Pd2PtSe6 (space group R-3) was studied in HSE12 (remark: doubtful: it includes the strain energy of another functional's geometry), where its alloy formation enthalpy from the P-3m1 parent compounds PdSe2 and PtSe2 equals 8.369 meV per atom.